Computed values

r2SCAN+rVV10 with HSE06 band edges gives the CoAl(110)–Sr-terminated SrHfO3(010) (orthorhombic perovskite structure) interface a φ_Bn of 2.71 eV. r2SCAN+rVV10 with HSE06 band edges gives the orthorhombic BiVO4(010)/ilmenite-type CaSnO3(0001) heterointerface a valence-band offset (film minus the substrate) of -2.18 eV and a conduction-band offset (film minus the substrate) of -3.44 eV. r2SCAN+rVV10 predicts that tetragonal CuAlS2(110) on a monoclinic As2Te3(201) substrate has a work of interfacial separation of 0.27 J/m², a shortest interfacial contact distance of 2.70 Å and a potential step due to the interface dipole of 1.08 eV. DFT-r2SCAN gives a largely disordered Au3Al gate electrode on a-Al2O3, interfacial oxygen 4.5 nm⁻² (remark: a learned potential made the glass; this method failed its lab check) an eWF of 5.331 eV. DFT-r2SCAN gives Ni2In3 on AlGaN2(0001) a γ_int of 1.68 J/m². r2SCAN+rVV10 predicts that rhombohedral MoB2(01-12) on a trigonal Rb2PtC2(10-10) substrate (remark: this method failed a lab check: work of separation) has a work of interfacial separation of 0.87 J/m². dielectric-dependent PBE0 gives amorphous Si0.8Y0.2O1.63N0.18 on GaN (remark: a learned potential made the glass) a theoretical band gap of the dielectric of 7.560 eV. DFT-HSE06 predicts that Ge in place of Si at the interface of SiO2 on Si(111), graded model (1.95×10¹⁴ per cm²) (remark: energies inside the oxide are probably several eV too high; an idealized interface; this method failed its lab check) has a total energy with the impurity replacing Si in the interior of Si minus that with it at the main interface site of 0.03 eV, a relative energy (Si site in the 3rd Si atomic layer vs. main interface site) of 0.00 eV and an energy change on moving the impurity from the main interface site to the Si site in the bulk of SiO2 of 3.81 eV. DFT-r2SCAN predicts that a film of TiGe2 on AlN(10-10) has a γ_int of 1.40 J/m². DFT-r2SCAN gives ZrC on GaSb(001) a γ_int of 0.60 J/m². r2SCAN+rVV10 with HSE06 band edges gives P-421m AgYTe2(001) on P-1 HfZrO4(001) [baddeleyite (001)] a valence-band offset (film minus the substrate) of 2.85 eV and a conduction-band offset (film minus the substrate) of -1.08 eV. r2SCAN with HSE06 band edges gives a film of CoSn2 on Ga2AsSb(001) (remark: this method failed its lab check) a φ_Bn of 0.19 eV and a φ_Bp of 0.23 eV. DFT-r2SCAN gives As in place of Si at the interface of C49-TiSi2(010) on Si(001) (1.69×10¹⁴ per cm²) (remark: the contact is strongly strained; the reference site may not be converged; an idealized interface; this method failed its lab check) a segregation energy from bulk Si of -1.45 eV, an E_interface − E_bulk(C49-TiSi2) of the dopant of -1.40 eV and a partition energy, bulk C49-TiSi2 minus bulk Si of -0.05 eV. r2SCAN+rVV10 with HSE06 band edges gives the tetragonal SnO(001)/rhombohedral La2GeI2(0001) heterointerface a valence-band offset (film minus the substrate) of 0.44 eV and a conduction-band offset (film minus the substrate) of 0.05 eV. DFT-r2SCAN gives a solid solution of tellurium in tantalum at a temperature of 600 K a Gibbs energy of GB segregation of -0.947 eV, an E_seg at the most stable site of -0.796 eV and a lattice volume expansion per solute atom of 2.776 Å^3. DFT-HSE06 predicts that Sb in place of Si at the interface of Ti5Si3(10-11) on Si(001) (1.69×10¹⁴ per cm²) (remark: an idealized interface; the same calculation in r2SCAN failed its lab check) has a barrier height for electrons (Φ_B,n) of 0.15 eV and a Schottky barrier height for holes of 1.00 eV. r2SCAN+rVV10 predicts that Pt(001) on Pt-ended PtCoO2(0001) (delafossite structure) has a work of separation (WoS) of 5.22 J/m², a W_adh (upper limit 2 × metal surface energy) of 5.00 J/m², a Young contact angle θ_Y of 0 deg and an interfacial separation of 2.27 Å. r2SCAN with HSE06 band edges gives a film of ScH2 on GaN(0001) (remark: this method failed its lab check) a φ_Bn of 0.50 eV and a φ_Bp of 2.65 eV. r2SCAN+rVV10 predicts that bilayer ThNBr has an interlayer separation energy of 0.396 J/m², an in-plane interlayer spring constant per unit area (k_∥) of 50.8 GPa/nm and a van der Waals gap (nucleus to nucleus) of 2.145 Å. r2SCAN+rVV10 with HSE06 band edges gives tetragonal MnPd(110) deposited on cubic BeS(110) (remark: this method failed a lab check: a barrier's change between two metals on one substrate) a φ_Bn of 1.66 eV and a φ_Bp of 2.42 eV. r2SCAN+rVV10 with HSE06 band edges gives hexagonal NbN(10-10) deposited on cubic Lu2O3(110) (remark: this method failed a lab check: a barrier's change between two metals on one substrate) a φ_Bn of 2.27 eV and a φ_Bp of 3.44 eV. r2SCAN+rVV10 gives monolayer ZrS2 on VSe2 an ideal work of separation (unrelaxed) of 0.264 J/m², an interfacial spacing of 3.33 Å, a work function Φ of the contact of 5.225 eV and a vacuum level (VL) shift due to the added sheet of 0.180 eV. r2SCAN+rVV10 gives perovskite SrBiO3(010) on a spinel ZnRh2O4(110) substrate a work of interfacial separation of 2.39 J/m², a shortest interfacial contact distance of 1.94 Å and a potential step due to the interface dipole of -1.38 eV. r2SCAN+rVV10 predicts that orthorhombic Si2N2O(010) on a SiO2(101) (I-42d) substrate has a shortest interfacial contact distance of 1.63 Å.